First-principles data

Task: estimate the r2SCAN meta-GGA result for crystalline Rh3Hf in contact with amorphous ZrO2, with 2 O/nm² at the interface (remark: a learned potential made the glass).
Answer: work function of the parted electrode 4.719 eV and unrelaxed work of separation 3.755 J/m²

Task: estimate the r2SCAN meta-GGA result for PbZn in contact with amorphous Al2O3 (remark: a learned potential made the glass).
Answer: work function of the parted electrode 3.849 eV and unrelaxed work of separation 0.364 J/m²

Task: estimate the r2SCAN meta-GGA result for Y3Al in contact with amorphous HfO2 (remark: a learned potential made the glass).
Answer: work function of the parted electrode 3.003 eV

Task: estimate the r2SCAN meta-GGA result for crystalline TaZr in contact with amorphous HfSiO4, with 7 O/nm² at the interface (remark: a learned potential made the glass).
Answer: work function of the parted electrode 3.317 eV and unrelaxed work of separation 2.234 J/m²

Task: estimate the r2SCAN meta-GGA result for crystalline Ti3AlN4 on amorphous Al2O3 (remark: a learned potential made the glass).
Answer: work function of the parted electrode 2.613 eV and unrelaxed work of separation 1.729 J/m²

Q: What does r2SCAN meta-GGA give for crystalline WYC2 in contact with amorphous ZrO2 (remark: a learned potential made the glass)?
A: The work function of the parted electrode is 3.626 eV and the unrelaxed work of separation is 3.879 J/m².

Task: estimate the r2SCAN meta-GGA result for largely disordered Ba3Zr in contact with amorphous ZrO2, with 2 O/nm² at the interface (remark: a learned potential made the glass).
Answer: work function of the parted electrode 2.467 eV and unrelaxed work of separation 3.517 J/m²

Task: estimate the r2SCAN meta-GGA result for crystalline TiZr on amorphous Al2O3 with 2 O/nm² between them (remark: a learned potential made the glass).
Answer: work function of the parted electrode 3.673 eV and unrelaxed work of separation 3.784 J/m²

Q: What does r2SCAN meta-GGA give for Al3In on amorphous HfSiO4 (remark: a learned potential made the glass)?
A: The work function of the parted electrode is 4.134 eV and the unrelaxed work of separation is 0.990 J/m².

Q: What does r2SCAN meta-GGA give for HfZr on amorphous Al2O3 (remark: a learned potential made the glass)?
A: The work function of the parted electrode is 3.483 eV and the unrelaxed work of separation is 3.800 J/m².

Q: What does r2SCAN meta-GGA give for crystalline MoC in contact with amorphous ZrO2 (remark: a learned potential made the glass)?
A: The work function of the parted electrode is 4.813 eV and the unrelaxed work of separation is 2.774 J/m².

Q: What does r2SCAN meta-GGA give for largely disordered CdIr in contact with amorphous Al2O3, with 4.5 O/nm² at the interface (remark: a learned potential made the glass)?
A: The work function of the parted electrode is 4.758 eV.

Q: What does r2SCAN meta-GGA give for largely disordered Sr3Pt in contact with amorphous HfO2, with 2 O/nm² at the interface (remark: a learned potential made the glass)?
A: The work function of the parted electrode is 2.890 eV and the unrelaxed work of separation is 2.969 J/m².

Q: What does r2SCAN meta-GGA give for largely disordered IrTl in contact with amorphous HfO2, with 4.5 O/nm² at the interface (remark: a learned potential made the glass)?
A: The work function of the parted electrode is 4.280 eV.

Task: estimate the r2SCAN meta-GGA result for HfPb on amorphous Al2O3 (remark: a learned potential made the glass).
Answer: work function of the parted electrode 4.023 eV and unrelaxed work of separation 0.666 J/m²

Task: estimate the r2SCAN meta-GGA result for crystalline PtTa on amorphous ZrO2 with 7 O/nm² between them (remark: a learned potential made the glass).
Answer: work function of the parted electrode 5.826 eV and unrelaxed work of separation 3.748 J/m²